Calculated properties

[PET-OMAD-S (machine-learned potential)] Na₇LiO₄ (#215) (remark: doubtful: the cell and its end members may not have kept one structure): energy of mixing from Li2O and Na2O in the Fm-3m structure = 45.15 meV/atom
[r2SCAN] Na₃LiO₂ (#224) (remark: doubtful: it includes the strain energy of another functional's geometry): energy of mixing from Li2O and Na2O in the Fm-3m structure = 92.48 meV/atom
[PBEsol] NaLi₃O₂ (#224) (remark: doubtful: the cell and its end members may not have kept one structure): energy of mixing from Li2O and Na2O in the Fm-3m structure = 138.9 meV/atom